Calculated properties

At the r2SCAN meta-GGA level, Zr3ZnIn2 (P4/mmm) shows a mean atomic volume of 20.6 Å³ per atom.
According to r2SCAN meta-GGA, Rh2W (I4/mmm) has a near-Fermi-level density of states (DOS, window half-width ≈ 0.2 eV) of 0.656 states/eV per atom, a ⟨vF⟩ of 5.983 10⁵ m/s, a modulus of rigidity (Hill average) of 137.4 GPa, a Young's modulus E in the Hill approximation of 354.4 GPa, an elastic modulus C11 of 524.5 GPa and an elastic modulus C12 of 134.6 GPa.
At the N12 level, AlH5Na2 (P4/mmm) shows a lowest zone-center optical phonon frequency (negative if imaginary) of -443.7 cm⁻¹, a mean high-frequency relative permittivity of 2.999 and an orientationally averaged refractive index in the long-wavelength limit of 1.732.
At the HSE06 hybrid DFT level, Ba4LiO12Ta3 (Im-3m) shows an E_f of -3.06 eV/atom.
At the HSE06 hybrid DFT level, PSnTe2Y4 (Imma) (C2/m order with 62% unlike pairs) shows a near-Fermi-level density of states (DOS, window half-width ≈ 0.4 eV) of 0.233 states/eV per atom.
At the GGA-PBEsol level, IrNiPtSi3 (Pm) shows a mean atomic volume of 13.1 Å³ per atom.
According to r2SCAN meta-GGA, AlCa4Ni4 (C2/m) (+1.5% biaxial strain in the (010) plane, other dimensions held) has a mean nearest-neighbour distance of 2.603 angstrom, a minimum first-shell distance around Ni of 2.326 angstrom and a longest Ni bond length in the first coordination shell of 2.644 angstrom.
At the rev-vdW-DF2 level, BaBi2O4 (R-3m) shows a calculated minimum vertical band gap of 2.607 eV.